DFT results

A neutral vacancy on the N sublattice (next to 3 Ge) in Ge3Si3N8 (#174) (28-atom supercell) was studied in PBE, where its mean outward shift of the defect site's first shell of neighbours equals -0.109 Å and its largest shift of a host atom equals 0.109 Å.
A neutral Ru-on-Cu antisite in RuCuAl4 (#123) (24-atom supercell) was studied in PBE, where its mean outward shift of the defect site's first shell of neighbours equals -0.003 Å and its largest shift of a host atom equals 0.115 Å.
A neutral Ni vacancy in NiCuAl (P3m1) (27-atom cell) was studied in PBE, where its mean outward shift of the defect site's first shell of neighbours equals -0.004 Å and its largest shift of a host atom equals 0.073 Å.
Within PBEsol, a neutral P-on-Sb antisite in In4P3Sb (#38) (32-atom supercell) is found to have a mean outward shift of the defect site's first shell of neighbours of -0.188 Å and a largest shift of a host atom of 0.211 Å.
A neutral vacancy on the Lu sublattice in LuNiP (#216) (24-atom supercell) was studied in PBEsol, where its mean outward shift of the defect site's first shell of neighbours equals -0.926 Å and its largest shift of a host atom equals 0.926 Å.
A neutral vacancy on the Pt sublattice in A15 Nb3Pt (32-atom supercell) was studied in r2SCAN, where its mean outward shift of the defect site's first shell of neighbours equals -0.043 Å and its largest shift of a host atom equals 0.054 Å.
A neutral Cu-on-Cr antisite in copper thiochromite (#141) (28-atom supercell) was studied in PBEsol, where its mean outward shift of the defect site's first shell of neighbours equals 0.039 Å and its largest shift of a host atom equals 0.061 Å.
Within r2SCAN, a neutral vacancy on the Ta sublattice in TaNb2N3 (#187) (24-atom supercell) is found to have a mean outward shift of the defect site's first shell of neighbours of 0.082 Å and a largest shift of a host atom of 0.115 Å.
A neutral vacancy on the Te sublattice (next to 4 Bi and 2 Sb) in Bi2Sb2STe5 (#2) (30-atom supercell) was studied in PBE+D3(BJ), where its mean outward shift of the defect site's first shell of neighbours equals -0.209 Å and its largest shift of a host atom equals 0.289 Å.
A neutral vacancy on the Ge sublattice (site 6 of 7) in Ge7Si3 (#8) (30-atom supercell) was studied in PBEsol, where its mean outward shift of the defect site's first shell of neighbours equals -0.412 Å and its largest shift of a host atom equals 0.439 Å.
A neutral Mo-on-Te antisite (next to 3 Mo) in WMoS2Te2 (#156) (24-atom supercell) was studied in rev-vdW-DF2, where its mean outward shift of the defect site's first shell of neighbours equals -0.073 Å and its largest shift of a host atom equals 0.095 Å.
Within LDA, a neutral vacancy on the O sublattice (next to 1 Mg and 3 Zn) in Mg3CdZn2O6 (#156) (36-atom supercell) is found to have a mean outward shift of the defect site's first shell of neighbours of -0.124 Å and a largest shift of a host atom of 0.160 Å.
Within PBE, a neutral vacancy on the Cu sublattice (site 1 of 2) in Cu3TeS3Cl (#8) (biaxially strained by +0.5% in the (11-20) plane, cell of 32 atoms) is found to have a mean outward shift of the defect site's first shell of neighbours of 0.044 Å and a largest shift of a host atom of 0.138 Å.
Within PBE, a neutral I-on-Bi antisite in AgBiAsI (R3m) (28-atom cell) is found to have a mean outward shift of the defect site's first shell of neighbours of 0.313 Å and a largest shift of a host atom of 0.865 Å.
A neutral Ca-on-Mg antisite in CaMg3O8 (#148) (24-atom supercell) was studied in LDA, where its mean outward shift of the defect site's first shell of neighbours equals 0.161 Å and its largest shift of a host atom equals 0.450 Å.
A neutral vacancy on the Co sublattice in nickel cobalt sulfide (#141) (28-atom supercell) was studied in PBE, where its mean outward shift of the defect site's first shell of neighbours equals 0.055 Å and its largest shift of a host atom equals 0.092 Å.